Crystal	System	Method	Remark	Mean N–O distance over 3 neighbors of the defect N atom in a 100-site cell with one k-point [Å]	Total spin moment m_spin [μB]
theta-Al2O3	N–vacancy complex (NO–VAl), +4 charge state, 3-fold coordinated O site, Cs symmetry	r2SCAN	the structure may be metastable in r2SCAN	1.251	0